Calculated properties

## 2H-molybdenum(IV) selenide (P6_3/mmc), Nb_Mo defect, with the pure elements as reservoirs
r2SCAN+rVV10 with HSE06 band edges results
remark: not checked against measurements
defect formation energy with EF halfway between the VBM and CBM: -1.09 eV
lowest-formation-energy charge state at midgap: -1 e

## alpha-quartz silicon(IV) oxide, B_Si–Cu_i pair, charge +1, spin 1/2, about C1 symmetry, nucleus: Si with 4 O at 1.60 to 1.66 Å, 3.4 Å from the atom with the most spin
PBEsol on HSE06 geometries results
remark: the isotropic part lacks core polarization
²⁹Si isotropic hyperfine coupling constant: -7.81 MHz
anisotropic ²⁹Si hyperfine constant b (A∥ = a + 2b): -1.17 MHz

## P63mc phase of ZnO incorporating 2.6×10²¹ Ga atoms per cm³ in place of 6.25% of its Zn atoms, periodic array of neutral dopants, at the undoped r2SCAN lattice, no spin-orbit coupling
r2SCAN results
remark: the same calculation in HSE06 missed its lab check
electron optical mass parallel to c for the rigid-band host at equal carrier concentration: 0.570 m_e
conductivity effective mass perpendicular to c (pristine host, rigid-band model, same electron density): 0.592 m_e

## zinc blende SiGe, C_Si–V_Si pair, an ordered alloy, charge -1, spin 1/2, about Cs symmetry, nucleus: Si with 4 Ge at 2.39 to 2.45 Å, 2.42 Å from the atom with the most spin, mean of 2 alike
r2SCAN on HSE06 geometries results
remark: the ground state is unsure; may be spin-contaminated
spin-up minus spin-down electron count in the atom's Voronoi cell: 0.037 electrons

## amorphous InGaZnO_x (In/Ga/Zn molar ratio 1/4/1), O atom (bonded to 1 In and 2 Ga; 3.69 Å from the defect) at interstitial H (charge -1; as a hydroxyl; nearest metals Ga at 2.4 Å, Ga at 2.5 Å, Ga at 2.9 Å, In at 3.1 Å and Ga at 3.3 Å)
LAK on r2SCAN geometries results
remark: such values missed their lab check; a learned potential made the glass; metals trap two of the electrons, and in HSE06 such forms are almost never as stable as charge +1
electric quadrupole coupling constant C_Q of the O-17 nucleus: 5.03 MHz

## w-AlN:La with La at 8.33% of cation sites, located in every other (0001) cation plane, stress-free, Al44La4N48 cell
HSE06 results
static dielectric tensor component ε11 = ε22 at constant strain (3 ∥ c): 9.37
static dielectric constant along c at fixed strain: 10.41

## amorphous Si2N2O with 1.7 NH2, 3.4 OH and 3.4 NH per nm², reaction O-H* + MoCl5 → O-MoCl4* + HCl, 1.18 nm² cell
optB88-vdW//r2SCAN+rVV10 results
remark: r2SCAN+rVV10 missed its lab check on barriers; includes a surface proton's move; its edge-sharing tetrahedra may be unusually reactive; one patch of a glass that a learned potential made; the products lie above the transition state; the saddle may be that of another motion; the slab has a lower form
barrier height measured from the adsorbed state: 0.51 eV

## RuCp2 adsorbed on hydroxylated monoclinic HfO2(001), with 7.6 bridging OH per nm², coverage 0.95 per nm², intact
HSE06-D3//r2SCAN+rVV10 results
remark: not checked against measurements
adsorption energy (negative if bound): -0.88 eV

## [Pd(OH)3(H2O)3]⁺ in aqueous solution, octahedral, singlet
B3LYP-D4/C-PCM with no outer waters results
d(O–H) of the most positively charged hydrogen: 0.975 Å
ZPE: 308.8 kJ/mol
CN_Pd: 6

## beta-Si3N4 (0001) surface bearing 6.0 NH2 and 6.0 NH per nm², etch step (*N)2SiF2 + F2(g) → (*N)SiF3 + *NF (F2 breaking the Si-N back bond; once the site has reacted with 1 HF; the site also has a dative bond to *NH2), 1.50 nm² cell
r2SCAN+rVV10 results
zero-point energy correction to the reaction energy, from separated reactants to product: 0.06 eV

## zinc-blende ZnSe (F-43m), 300 K, relaxation-time approximation
PBEsol (partly with r2SCAN force constants) + Boltzmann transport (3- and 4-phonon and isotope scattering) results
upper cutoff frequency for 10% of the cumulative phonon thermal conductivity: 0.46 THz
upper cutoff frequency for 50% of the cumulative phonon thermal conductivity: 1.3 THz
upper cutoff frequency for 90% of the cumulative phonon thermal conductivity: 3.0 THz

## decomposition of chemisorbed or physisorbed AlH(CH3)2F to surface-bound AlH(CH3)2 and F on Al/Ir-terminated IrAl(110)
rev-vdW-DF2 results
Al-F bond length in the transition state (breaking bond): 2.71 Å
TS imaginary mode frequency with a frozen slab (absolute value): 123 1/cm
transition-state net Bader charge of the adsorbate: -0.40 e
E_ZPE(TS) − E_ZPE(IS): -0.06 eV

## amorphous Ta2O5 with 4.7 OH per 100 Å² of surface, inhibitor layer of (dimethylamino)trimethylsilane (bound by SiMe3(NMe2) + H* → SiC3H9* + C2H7N), 1.27 nm² cell
r2SCAN+rVV10 results
remark: this method missed its lab check on layers' densities and losses; one patch of a glass that a learned potential made; the slab has a lower form
reaction energy per added molecule from 0 to 0.8 per nm²: -1.20 eV
reaction energy per added molecule from 0.8 to 1.6 per nm²: -1.13 eV
reaction energy per added molecule from 1.6 to 2.4 per nm²: -1.11 eV
reaction energy per added molecule from 2.4 to 3.1 per nm²: -1.12 eV
reaction energy per added molecule from 3.1 to 3.9 per nm²: -0.59 eV
reaction energy per added molecule from 3.9 to 4.7 per nm²: 1.77 eV

## amorphous gallium zinc oxide with an atomic Ga:Zn ratio of 2:1, O atom (bonded to 2 Ga and 1 Zn; 3.00 Å from the defect) at interstitial H (charge +1; as a hydroxyl; nearest metals Ga at 2.2 Å, Ga at 2.3 Å, Ga at 2.6 Å, Ga at 2.8 Å and Ga at 3.4 Å)
r2SCAN results
remark: such values missed their lab check; a learned potential made the glass
electric quadrupole coupling constant C_Q of the O-17 nucleus: 5.42 MHz
EFG asymmetry parameter η: 0.69

## SiH3CH3 adsorbed on Si-terminated PtSi(011) (axes b < a < c)
rev-vdW-DF2 results
length of the C–H bond in the adsorbed state: 1.10 Å
length of the C–Si bond in the adsorbed state: 1.88 Å
largest Si-H bond length inside the adsorbate: 1.50 Å

## amorphous Al2O3 with 7.2 OH per nm², reaction Mo(cht)(CO)3 → Mo(cht)(CO)2* + CO (Mo(cht)(CO)3 = tricarbonyl(cycloheptatriene)molybdenum) at a full inhibitor layer of (dimethylamino)trimethylsilane (bound by SiMe3(NMe2) + H* → SiC3H9* + C2H7N; 2.7 per nm²), less one molecule per cell,, 1.11 nm² cell, gas at 10 Pa
transition-state theory on optB88-vdW//r2SCAN+rVV10 results
remark: not checked against measurements; one patch of a glass that a learned potential made; the slab has a lower form; with estimated vibrations
Arrhenius activation energy for product desorption into the gas phase at 250 °C: 0.30 eV
log10 k in s⁻¹ for the product desorption step at 250 °C: 11.5